formula & space group & case & method & remark & result \\
\hline
one B atom on isolated single-layer h-BN with a tetravacancy (N + 3 nearest neighbours) whose 6 rim atoms are O-substituted & - & - & RPBE-D3(0) on r2SCAN+rVV10 geometries & r2SCAN+rVV10 missed the one such barrier measured; the top is that of leaving the landing site, not of the opening itself; changing places with one of the sheet's atoms may be far easier; partly strain, at r2SCAN+rVV10's lattice constant & E_a for sheet penetration from the landing site 2.43 eV; transition-state energy E_TS for penetration (isolated-atom reference) -0.02 eV; penetration TS energy referenced to an adatom on the defect-free sheet 0.55 eV \\
3C-CSi & F-43m & Au(Si), 3C polytype, charge +1, spin 1, about C1 symmetry, nucleus: C with 3 Si at 1.86 to 1.87 Å and 1 Au at 2.12 Å, with the most spin & r2SCAN on HSE06 geometries & the ground state is unsure; in a test radical the isotropic part was over 25% off the all-electron value & A_iso(¹³C) 30.6 MHz; dipolar ¹³C hyperfine coupling constant T (A∥ = a_iso + 2T) 17.2 MHz \\
cleavage of the Si–N bond in the silicon nitride model cluster Si(NH2)(OH)2-N(SiH3)2 by aqueous OH⁻ in the presence of N(CH3)4⁺ & - & associative mechanism, 3 additional explicit waters, preformed etchant complex at 1 mol/L & r2SCAN-D4/SMD//B3LYP-D4 & this method missed its lab check & G(TS4) − G(separated reactants) for Si–N cleavage with H transfer at 25 °C 33.0 kJ mol⁻¹; ΔG of the product complex vs. separated reactants (25 °C) -40.1 kJ mol⁻¹ \\
one Cu atom in Ti(0001) (substitutional site, top surface layer) & - & - & rev-vdW-DF2 & this method missed its lab check on pure metals; magnetic, but relaxed without spin & formation energy of substitutional Cu on the Ti site (referenced to the elemental solids) -0.41 eV; E_segr from a like site at 4.5 Å depth to this site (negative if exothermic) -0.42 eV \\
rutile GeO2 & P42/mnm & Al on Ge's site next to Al on Ge's site, in its lowest form at each charge & HSE06 & the supercell may bias an open shell's anisotropy; not checked against measurements & change in defect formation energy at -1.5% volumetric strain under hydrostatic deformation, charge state -1, Fermi level at the VBM -2 meV; change in defect formation energy at +1.5% volumetric strain under hydrostatic deformation, charge state -1, Fermi level at the VBM -2 meV; change in defect formation energy at -2% biaxial strain in the (001) plane for charge state -1, with the Fermi level at the VBM 17 meV; change in defect formation energy at +2% biaxial strain in the (001) plane for charge state -1, with the Fermi level at the VBM -2 meV; strain-induced shift in formation energy for charge state q = -1 with E_F at the valence band maximum, uniaxial stress along [100], ε = -1% 8 meV; strain-induced shift in formation energy for charge state q = -1 with E_F at the valence band maximum, uniaxial stress along [100], ε = +1% 5 meV \\
near-interfacial O_i defect in an a-HfO2/a-InGaZnO4 stack & - & depth 3.8 Å in amorphous HfO2 measured from interface 1, 3 Hf bonds in the +2 charge state, 1 Ga + 2 Hf + 1 In bonds in the -2 charge state & HSE06 & one site in one model; its depth differs with its charge & total spin magnetic moment (q = -2) 0.00 Bohr magnetons; minimum bond length at the O atom (O–Ga bond), charge state -2 1.942 Å; partial charge of the oxygen atom from intrinsic atomic orbitals, charge state -2 -0.82 e \\
reactant complex of the gas-phase abstraction Ti(N(CH3)2)2Cl2 + H → Ti(N(CH3)2)2Cl + HCl & - & S = 1/2 & ωB97X-D3(BJ) & - & entropy with respect to the infinitely separated reactants (298 K, 1 bar) -96.7 J/(mol K); Ti–H bond length (additional bond between the reactants) 1.74 Å; Mayer bond order of the additional Ti–H bond between the two reactants 0.70; N–H bond length (additional bond between the reactants) 1.82 Å; Mayer bond order of the additional N–H bond between the two reactants 0.20; sum of Hirshfeld charges on the atoms of the first reactant 0.06 e \\
V_O near the a-La2O3/a-HfO2 interface & - & within a-HfO2, 5.2 Å beyond interface 2, first shell of 3 Hf & TASK & one site in one model; a metastable level in HSE06; includes a wider rearrangement of the stack; not converged with the cell's size; the same calculation in HSE06 missed its lab check & Fermi level above the amorphous La2O3 VBM at which charge states +1 and 0 have equal formation energy 3.10 eV \\
rearranged form of bare β-Si3N4(0001) & - & one impact of a neutral 5 eV Cl atom, incident along the normal, on a line that passes 1.78 Å from N 0.8 Å below the top and 0.46 Å from Si 1.9 Å below the top, slab at 0 K & RPBE molecular dynamics & not checked against measurements; one trajectory, not a mean & maximum depth d_max of Cl below the topmost host atom (negative above it) 0.27 Å; highest recoil energy among substrate atoms 0.62 eV \\
(111) face of bare platinum & - & ordered monolayer of the sulfonic acid C6H6O3S (R-SO3H → RSO3* + ½ H2, R = phenyl), areal density 3.75 nm⁻², 1-molecule supercell & rev-vdW-DF2 & includes a rearrangement of the surface & ⟨N_bonds⟩ (molecule–surface) 3 per molecule; average adsorbate–substrate bond length d(O–Pt) 2.30 Å \\
clean (111) surface of aluminum & - & C atom (bonded to 2 F, and to 2 Al of the surface) of intact adsorbed CF2, surface coverage 0.91 nm⁻² & RPBE ΔSCF on r2SCAN+rVV10 geometries & not checked against measurements; at best metastable, as a reacted form is lower & XPS chemical shift of C 1s vs. C bonded to 2 F in CF2(g) (adsorbate-free surface work function added) -7.87 eV \\
bromine loss from adsorbed SiBrI (SiBrI* → SiI* + Br*) on the Mo/Si-terminated (110) slab of tetragonal MoSi2 & - & - & rev-vdW-DF2 & not checked against measurements & energy of reaction with all species adsorbed separately -0.15 eV \\